DFT results

When the Ni_i-N_Si associate in Si-I (net spin moment: 0 μB for charge +1, 1 μB for charge 0, metastable defect configuration for charge 0) is calculated with DFT (r2SCAN) (remark: such values missed their lab check), the ΔE_rel at q = +1, initial geometry q = 0 is 0.20 eV, the Huang–Rhys factor on the q = +1 potential energy surface, starting from the q = 0 structure is 10, the 1D effective phonon energy ħΩ, charge +1, +1/0 CCD is 19 meV, the ΔE_rel at q = 0, initial geometry q = +1 is 0.15 eV, the Huang–Rhys factor on the q = 0 potential energy surface, starting from the q = +1 structure is 8.7 and the 1D effective phonon energy ħΩ, charge 0, +1/0 CCD is 17 meV.
When Mn-doped 4H-SiC (P6₃mc, 3.0×10²¹ cm⁻³, 6.25% of C sites substituted) (ordered neutral dopant array, h-type site with 4 silicon neighbours, undoped r2SCAN cell, mirror (m) site symmetry, no spin-orbit coupling) is calculated with LAK on r²SCAN geometries (remark: not checked against measurements; another form is close in energy, and other methods may prefer it), the doping-induced shift of the lowest level of the split valence band edge (majority spin) is -0.270 eV, the weight of the valence band maximum (VBM) state in its lowest split level, majority spin is 29 %, the doping-induced shift of the second-lowest level of the split valence band edge (majority spin) is -0.184 eV, the spectral weight of the second-lowest-energy component of the split valence band maximum in the majority-spin channel is 37 %, the dopant-induced energy shift of the third-lowest component of the split VBM, majority-spin channel is 0.552 eV and the SW of the third-lowest valence-band-edge sublevel, majority spin is 9 %.
We ran PBEsol at r²SCAN's lattice on the Mn_Ga-B_Ga associate in wurtzite GaN [P63mc] (charge 0, C1 symmetry, local vibrational mode: the 2nd highest of 9) (remark: may lie within the host's longitudinal optical band) and found that its vibrational frequency in the harmonic approximation is 740 cm⁻¹.
When interstitial Ag in ZrSiO4 [I41/amd] is calculated with r²SCAN with HSE06 band edges (remark: a lower state may be missing; the carriers may be the host's own; a further charge may be stable), the highest stable charge state is 3 e and the lowest stable charge state is -1 e.
When cleavage along the (111) plane of HfC [Fm-3m] (interlayer spacing 1.34 Å at the cut, Hf termination on one face and C on the other) is calculated with DFT (r2SCAN) (remark: r2SCAN probably overstates the clean faces' magnetism), the traction at a rigid opening displacement of 0.15 Å is 31.8 GPa, the traction at a rigid opening displacement of 0.3 Å is 53.9 GPa, the traction at a rigid opening displacement of 0.45 Å is 67.4 GPa, the traction at a rigid opening displacement of 0.6 Å is 73.4 GPa, the traction at a rigid opening displacement of 0.68 Å is 74.4 GPa and the traction at a rigid opening displacement of 0.8 Å is 72.8 GPa.
When the dissociation of adsorbed (CH3)3CNH2 into adsorbed CH3C(CH2)(CH3)NH2 and H on Cl-precovered Ir(111) (6.8 Cl atoms per nm²) (periodic surface cell of 1.03 square nanometres) is calculated with optB88-vdW//rev-vdW-DF2 (remark: the same calculation in rev-vdW-DF2 missed its lab check on clean surfaces' barriers), the transition-state energy relative to the adsorbed reactant is 0.73 eV and the transition-state destabilization relative to the clean surface, both energies referenced to the gas (positive = less stable) is 0.02 eV.
We ran DFT (r2SCAN) on an O atom (bonded to 3 In and 1 Zn; to 4 In and 1 Zn without the defect; 2.68 Å from the defect) at interstitial H (charge -1; as H on metal; nearest metals In at 1.8 Å, In at 2.0 Å, Zn at 2.5 Å, Zn at 2.7 Å and In at 2.9 Å) in amorphous phase of In-Ga-Zn-O with 5:1:3 cation stoichiometry (remark: not checked against measurements; a learned potential made the glass; usually not the lowest form at this charge; without the cell's charged background, about 0.2 eV higher per unit of positive charge; with the core hole its sign may differ) and found that its initial-state ΔBE(O 1s) vs. the O mean in the defect-free film is -0.31 eV and its initial-state chemical shift of the O 1s XPS binding energy from the same atom's defect-free value is -0.30 eV.
When the reaction SiH2Cl2(g) → SiH2Cl* + Cl* (dissociative adsorption; SiH2Cl goes to the N atom and Cl to the Al atom) at two bonded surface atoms (bare Al and bare N) on bare (10-10) face of AlN (computational cell spanning 1.23 nm^2) is calculated with HSE06-D3(BJ)//r²SCAN+rVV10 (remark: not checked against measurements), the binding energy of the reactant to the surface (negative if bound) is -4.26 eV.
When the reaction H2* → 2 H* on Al/Rh-terminated RhAl(110) precovered with 3.0 N(CH3)2 per nm² (periodic surface cell of 1.01 square nanometres) is calculated with RPBE//rev-vdW-DF2 (remark: it may split as it lands), the transition-state energy relative to the adsorbed reactant is 0.02 eV.
We ran LAK with a full core hole on r²SCAN geometries on an O atom (neighbours Ga at 1.88 Å (which has 5 O), Ga at 2.01 Å (5 O), Ga at 2.03 Å (5 O), Zn at 2.18 Å (5 O)) in amorphous In-Ga-Zn oxide (In:Ga:Zn = 1:3:2) (defect-free, quenched sample 7, 1 eV broadening, energy scale calibrated to ZnO's measured peak) (remark: such values missed their lab check; a learned potential made the glass) and found that its oxygen K-edge photoabsorption onset (defined by σ reaching 0.25 Mb) is 532.72 eV, its center of gravity of the O K-edge absorption from 528 to 548 eV is 539.00 eV, its O K-edge NEXAFS peak position (1st of 2) is 534.5 eV and its energy position of oxygen K-edge XANES peak 2 of 2 is 540.2 eV.
When the band of the antisymmetric N-H stretch of NH2 bonded to Si (one mode per cell) at the reacting site after the step N-H* + Hf(NEtMe)4 → N-Hf(NEtMe)3* + HNEtMe on (0001) surface of β-Si3N4 bearing 6.0 NH2 and 6.0 NH per square nanometer (slab model with a cell area of 1.5 nm²) is calculated with DFT-PBEsol (remark: not checked against measurements; the product may have lower forms; rough, from few k-points), the IR intensity per cell summed over both in-plane directions is 17 km/mol.
When a hydroxyl's H at an O vacancy holding two H (charge +2) in amorphous phase of In-Ga-Zn-O with 10:1:1 cation stoichiometry is calculated with HSE06 on r²SCAN geometries (remark: such values missed their lab check, which had only other elements; a learned potential made the glass; some sites include a lasting rearrangement of the glass), the mean magnitude of the ²H quadrupolar coupling constant C_Q over 7 sites is 0.251 MHz, the min. absolute ²H QCC (C_Q, 7 sites) is 0.126 MHz, the max abs(C_Q) for ²H over 7 sites is 0.303 MHz and the site-to-site variation in the absolute ²H quadrupole coupling constant C_Q (1σ, 7 sites) is 0.065 MHz.
We ran r²SCAN+rVV10 on a bilayer of GaSe-type Ga2SSe (S-Ga-Ga-Se from the bottom) on ZrS2 with its upper layer shifted 7/12 of the cell's long diagonal from AbC CbbC stacking (sites lettered bottom to top, anions in capitals, strained to a common lattice, AbC AccA at 1/3) (remark: not checked against measurements) and found that its energy relative to AbC AccA stacking is 16.39 meV per unit cell, its interlayer distance between facing atomic planes is 3.186 Å and its potential step (top vacuum minus bottom vacuum) is 227.0 mV.
We ran r²SCAN+rVV10 on rev-vdW-DF2 geometries on an ordered monolayer of the aminosilane C15H35NSi (O-H* + R-SiMe2(NMe2) → O-SiMe2R* + HNMe2, R = undecyl) on 4H-SiC(0001) with one OH on every top-layer Si atom (2.04 molecules/nm², 1 per cell) (remark: this kind of calculation missed its lab check; on the hexagonally stacked one of this polytype's two terraces; such changes were mostly too negative; the uncoated slab has two close forms, which differ in work function) and found that its vacuum level shift ΔE_vac on coating, excluding band bending is 0.06 eV.
We ran HISS on a Si vacancy near the interface of SiO2 on Si(111) (4.9 Å into the Si from interface 1, at a site bonded to 4 Si, Fermi level at the VBM of Si, against Si) (remark: one site in one model; not checked against measurements) and found that its formation energy of the defect with charge q = +2 is 4.24 eV.
We ran r²SCAN molecular dynamics on the recoil ejection of Mo from the surface of clean Mo(100) + 2.5 F/nm² (single MD trajectory, 7.291 eV outward normal recoil of Mo (9 Mo-Mo, 1 Mo-F surface bonds, depth 1.70 Å below the top atom), cell area 0.79 nm², 0 K) and found that its E⊥(Mo) at t = 172.43 fs is 0.59 eV and its E⊥(Mo) at t = 224.73 fs is 0.38 eV.